H-terminated Si(100)-(2×1) (one H per dimer atom), band of the rock of CH2 bonded to C and N (mixed with the rock of CH3 bonded to C; 6 modes per cell) at the reacting site after the step Si-H* + Hf(NEt2)4 → Si-Hf(NEt2)3* + HNEt2, 1.2 nm² per periodic cell
functional: r²SCAN+rVV10
remark: the product may have lower forms
fraction of the band's vibrational character from the assigned motion: 46 %

α-cristobalite SiO2(101) with 4.9 single silanols per nm², band of the bend of OH bonded to Si (mixed with the rock of CH3 bonded to N; the higher in wavenumber of 2 such; one mode per cell) at the reacting site after the step Hf-O-H* + SiH(NMe2)3 → Hf-O-SiH(NMe2)2* + HNMe2 (earlier: HfCl4 binds at O-H and loses Cl as HCl, then H2O replaces the grafted group's Cl with OH, releasing HCl (three times)), 1.6 nm² cell
functional: r²SCAN+rVV10
remark: the product may have lower forms
fraction of the band's vibrational character from the assigned motion: 53 %

bare Ru(0001), band of the rock of CH3 bonded to N (mixed with the antisymmetric N-C stretch of CH3 bonded to N; the 3rd highest in wavenumber of 3 such; 2 modes per cell) at the reacting site before the step NMe2* + H* → HNMe2 (earlier: HNMe2 dissociates at a bond to H), 1.0 nm² cell
functional: r²SCAN+rVV10
fraction of the band's vibrational character from the assigned motion: 69 %

AlAs(110), clean, band of the rock of CH3 bonded to C (mixed with the C-C stretch of CH3 bonded to C; the 3rd highest in wavenumber of 3 such; 3 modes per cell) at the reacting site after the step AsH2C(CH3)3(g) → AsHC(CH3)3* + H* (at two bonded surface atoms (bare Al and bare As)), 1.4 nm² per periodic cell
functional: r²SCAN+rVV10
remark: the product may have lower forms
fraction of the band's vibrational character from the assigned motion: 66 %